At the r2SCAN+rVV10 on rescaled rev-vdW-DF2 geometries level, Hf_Ru in Ru(0001) (site depth 4.2 Å) (remark: the same calculation in rev-vdW-DF2 missed its lab check on pure metals) shows an E_f(Hf_Ru) with respect to solid Hf and Ru of -0.62 eV.
According to rev-vdW-DF2, B in place of one Sc atom 4.9 Å below the Al/Sc-terminated Al3Sc(111) surface (B relaxes off the site) (remark: this method missed its lab check on pure metals) has a B-on-Sc defect formation energy E_f (chemical potentials: gas-phase BH3 − 3/2 H2 for B, elemental solid for Sc) of 2.72 eV.
At the r2SCAN+rVV10 on rescaled rev-vdW-DF2 geometries level, stepped Rh(211) with one Rh atom at a depth of 0.7 Å replaced by Hf (remark: the same calculation in rev-vdW-DF2 missed its lab check on pure metals; the slab may have a lower magnetic state) shows an E_f(Hf_Rh) with respect to solid Hf and Rh of -3.03 eV and a segregation energy relative to the equivalent site 4.5 Å below the surface (negative if this site is favored) of -0.65 eV.
According to r2SCAN+rVV10 on rescaled rev-vdW-DF2 geometries, substitutional P on one Si site 5.1 Å below the Si-terminated PtSi(011) surface (b < a < c setting) (remark: the same calculation in rev-vdW-DF2 missed its lab check on pure metals) has a P-on-Si defect formation energy E_f (chemical potentials: gas-phase PH3 − 3/2 H2 for P, elemental solid for Si) of 0.89 eV.
At the rev-vdW-DF2 level, N in place of one Ti atom 2.2 Å below the TiN(100) surface (off-site relaxation of N) (remark: this method missed its lab check on pure metals) shows a N-on-Ti defect formation energy E_f (chemical potentials: gas-phase NH3 − 3/2 H2 for N, elemental solid for Ti) of 5.22 eV.
At the RPBE on rescaled rev-vdW-DF2 geometries level, As substituting for one Ti atom at a depth of 4.7 Å in Si-terminated C54 TiSi2(111) (a < b < c setting) (remark: the same calculation in rev-vdW-DF2 missed its lab check on pure metals; the clean surface is partly reconstructed) shows an As-on-Ti defect formation energy E_f (chemical potentials: gas-phase AsH3 − 3/2 H2 for As, elemental solid for Ti) of 3.85 eV.
At the RPBE on rescaled rev-vdW-DF2 geometries level, the IrSi(011) slab with one Sn atom substituted at the Ir site 0.8 Å below its Si-terminated surface (b < a < c setting, Sn relaxes off-site) (remark: the same calculation in rev-vdW-DF2 missed its lab check on pure metals) shows an energy change on replacing one iridium atom with tin (source: solid α-tin, sink: solid iridium) of 0.53 eV.
At the RPBE on rescaled rev-vdW-DF2 geometries level, a ferromagnetic Ni(111) slab with one Al-for-Ni substitution 2.0 Å below the surface (remark: the same calculation in rev-vdW-DF2 missed its lab check on pure metals) shows an energy to replace one nickel atom with aluminum, using solid aluminum and ferromagnetic solid nickel as reservoirs of -1.58 eV and a segregation energy relative to the equivalent site 4.0 Å below the surface (negative if this site is favored) of -0.11 eV.
According to RPBE on rescaled rev-vdW-DF2 geometries, Ga in place of one Si atom 4.5 Å below the Si-terminated CoSi2(111) surface (remark: the same calculation in rev-vdW-DF2 missed its lab check on pure metals; the thin clean slab is slightly more stable with its upper planes slid) has a Ga-on-Si defect formation energy E_f (chemical potentials: gas-phase GaH3 − 3/2 H2 for Ga, elemental solid for Si) of -0.48 eV and a segregation energy relative to the equivalent site 6.1 Å below the surface (negative if this site is favored) of 0.00 eV.
At the BEEF-vdW on rescaled rev-vdW-DF2 geometries level, Si in place of one Al atom 5.3 Å below the Al-terminated Al3Ta(110) surface (remark: the same calculation in rev-vdW-DF2 missed its lab check on pure metals) shows an E_f(Si_Al) with respect to solid Si and Al of 0.28 eV.
At the BEEF-vdW on rescaled rev-vdW-DF2 geometries level, the TaSi2(10-12) slab with one Sn atom substituted at the Ta site 1.2 Å below its Si-terminated surface (off-site relaxation of Sn) (remark: the same calculation in rev-vdW-DF2 missed its lab check on pure metals) shows an energy change on replacing one tantalum atom with tin (source: solid α-tin, sink: solid tantalum) of 1.66 eV.
At the rev-vdW-DF2 level, substitutional Pt on one Si site 4.1 Å below the Si-terminated NbSi2(10-12) surface (remark: this method missed its lab check on pure metals) shows an E_f(Pt_Si) with respect to solid Pt and Si of 1.10 eV.
At the rev-vdW-DF2 level, the Mo3Si(110) slab with one Cu atom substituted at the Mo site 1.5 Å below its Si-terminated surface (off-site relaxation of Cu) (remark: this method missed its lab check on pure metals) shows an E_f(Cu_Mo) with respect to solid Cu and Mo of 1.26 eV and a segregation energy relative to the equivalent site 4.1 Å below the surface (negative if this site is favored) of -0.47 eV.
According to r2SCAN+rVV10 on rescaled rev-vdW-DF2 geometries, the NiSi(010) slab with one Pt atom substituted at the Si site 5.0 Å below its Ni/Si-terminated surface (b < a < c setting) (remark: the same calculation in rev-vdW-DF2 missed its lab check on pure metals) has an E_f(Pt_Si) with respect to solid Pt and Si of 1.61 eV.
According to r2SCAN+rVV10 on rescaled rev-vdW-DF2 geometries, one gallium atom substituting for silicon in the uppermost plane of the silicon-terminated (112) face of tetragonal MoSi2 (remark: the same calculation in rev-vdW-DF2 missed its lab check on pure metals) has a Ga-on-Si defect formation energy E_f (chemical potentials: gas-phase GaH3 − 3/2 H2 for Ga, elemental solid for Si) of -1.82 eV and a segregation energy relative to the equivalent site 4.4 Å below the surface (negative if this site is favored) of -0.84 eV.
At the rev-vdW-DF2 level, Al in place of one Rh atom 3.3 Å below the Si-terminated MnP-type RhSi(011) surface (axes b < a < c) (remark: this method missed its lab check on pure metals) shows an E_f(Al_Rh) with respect to solid Al and Rh of 1.41 eV.